DFT results

Calculations on a neutral Ni interstitial in NiNb2S6 (No. 12) (27-atom cell) with rVV10 yield an electronic DOS in a window of about ±0.4 eV centered on the Fermi energy of 0.279 states/eV per atom, a spin polarization ratio near the Fermi energy of -6.30 %, a total spin moment per cell of 0.914 Bohr magnetons and a maximum local spin moment of 0.714 Bohr magnetons.
Calculations on Ta3Cr (No. 123) with r2SCAN yield an electronic DOS in a window of about ±0.4 eV centered on the Fermi energy of 1.127 states/eV per atom, a G_VRH of 31.89 GPa, a VRH Young's modulus of 91.05 GPa, an elastic stiffness c11 of 281.8 GPa, an elastic stiffness c12 of 194.7 GPa and an elastic stiffness c13 of 169.6 GPa.
Calculations on LaIr2O6 (No. 162) with mBEEF yield an electronic DOS in a window of about ±0.4 eV centered on the Fermi energy of 0.485 states/eV per atom, a spin polarization ratio near the Fermi energy of -26.72 % and a maximum local spin moment of 0.863 Bohr magnetons.
With r2SCAN, we obtain for Au at the Fe position (next to 6 Ga and 3 U) in U3Fe2PtGa3 (No. 143) (1 in 6) (remark: doubtful) an electronic DOS in a window of about ±0.4 eV centered on the Fermi energy of 1.076 states/eV per atom, a spin polarization ratio near the Fermi energy of 50.63 %, a total spin moment per cell of 14 Bohr magnetons and a maximum local spin moment of 2.165 Bohr magnetons.
Calculations on a neutral Zn interstitial in BaSrZn2 (No. 160) (28-atom cell) with r²SCAN+SOC yield an electronic DOS in a window of about ±0.4 eV centered on the Fermi energy of 0.903 states/eV per atom.
With r²SCAN+D3(BJ)-ATM, we obtain for a neutral vacant Ga site (4-fold site) in Sr2MgAg4Ga3 (No. 115) (30-atom cell) an electronic DOS in a window of about ±0.4 eV centered on the Fermi energy of 0.474 states/eV per atom.
With PBEsol, we obtain for neutral antisite Ge on the Sn sublattice in SnSi3C2Ge2 (No. 42) (32-atom cell) an electronic DOS in a window of about ±0.4 eV centered on the Fermi energy of 0.248 states/eV per atom.
With HSE06, we obtain for Co at the Ni position (site 3 of 5) in Ni12AlAs3 (No. 123) (4.17% Co) an electronic DOS in a window of about ±0.4 eV centered on the Fermi energy of 0.419 states/eV per atom.
With HSE03, we obtain for CaY3Zr2N6 (No. 12) an electronic DOS in a window of about ±0.4 eV centered on the Fermi energy of 0.131 states/eV per atom.
With HSE06, we obtain for Ni3AgAl4 (P4/mmm) an electronic DOS in a window of about ±0.4 eV centered on the Fermi energy of 0.256 states/eV per atom.
Calculations on CoNi3Al4 (No. 47) with TM (remark: doubtful: the cells may be in different spin or electronic states, so their differences needn't come from the stated change) yield an electronic DOS in a window of about ±0.4 eV centered on the Fermi energy of 0.506 states/eV per atom.
With vdW-DF-cx, we obtain for Cs2AgPbCl6 (I4/m) an electronic DOS in a window of about ±0.4 eV centered on the Fermi energy of 0.151 states/eV per atom.
Calculations on Ag at the Pd position (8-fold site) in Mg3Pd4Al2 (No. 164) (1 in 16) with HSE06 yield an electronic DOS in a window of about ±0.4 eV centered on the Fermi energy of 0.302 states/eV per atom.
With r2SCAN, we obtain for Zn at the Al position (site 5 of 5) in Ni2Al9 (No. 14) (1 in 36) an electronic DOS in a window of about ±0.4 eV centered on the Fermi energy of 0.304 states/eV per atom.
Calculations on a neutral vacant Ni site (site 3 of 5) in PtNi5GeSi5 (No. 6) (24-atom cell) with PBEsol yield an electronic DOS in a window of about ±0.4 eV centered on the Fermi energy of 0.309 states/eV per atom.
Calculations on Zn at the In position in MgZr2In (No. 123) (1 in 8) with r2SCAN yield an electronic DOS in a window of about ±0.4 eV centered on the Fermi energy of 0.782 states/eV per atom.